## 3C-SiC(110) contacted by Nb5Si3
r²SCAN with HSE06 band edges results
remark: this method failed its lab check
Schottky barrier to the conduction band: 0.42 eV
Schottky barrier to the valence band: 1.80 eV

## I-42m Zr3GeO8(101)/P4/mmm TiAl(101) stack
r²SCAN+rVV10 results
remark: an idealized interface; this method failed its lab check
relaxed-ion A/C of the interface: -0.1 m²/F
excess equivalent oxide thickness Δteq with ions relaxed in the field: 0.0 Å

## InGaN (In fraction 0.1875)/InAlN (In fraction 0.0625) heterostructure on a (0001) Al0.0625Ga0.9375N substrate
HSE06 with spin–orbit coupling results
conduction band offset of In0.0625Al0.9375N with respect to In0.1875Ga0.8125N: 1.535 eV
theoretical energy gap of In0.1875Ga0.8125N: 2.398 eV
theoretical energy gap of In0.0625Al0.9375N: 4.747 eV

## a-MgO/InP insulator-semiconductor interface
r2SCAN meta-GGA results
remark: a learned potential made the glass; this method failed its lab check
mass density of the insulator: 2.906 g/cm3
electronic dielectric constant of the gate insulator: 2.899